Computed values

[PBEsol ΔSCF on r²SCAN geometries] zinc monoxide, complex of a vacant Zn site and a S atom occupying an O lattice site, charge -2, atom: S with 3 Zn at 2.24 to 2.25 Å, part of the defect (remark: such values missed their lab check, which had only other elements): core-level S 2p binding-energy shift (relative to S on O's site at charge 0) = -1.23 eV
[HSE06 ΔSCF on r²SCAN geometries] elemental silicon, substitutional S impurity, charge +2, atom: S with 4 Si at 2.43 Å, part of the defect (remark: such values missed their lab check, which had only other elements; one k-point can split like atoms by about 0.3 eV; less sure, as charge may have moved towards the hole): core-level S 2p binding-energy shift (relative to S on Si's site at charge 0) = 1.50 eV